CoSi2 [Fm-3m, No. 225], Hf impurity, Δμi ≤ 0 and vacancy E_f ≥ 0 as the only bounds on the rich limits, no limits from other compounds
functional: RPBE on r2SCAN geometries
remark: the same calculation in r2SCAN missed its lab check; this route is in doubt
equilibrium activation energy of diffusion by Co vacancies, from its most stable site (Co-rich): 6.52 eV
equilibrium activation energy of diffusion by Co vacancies, from its most stable site (Si-rich): 3.43 eV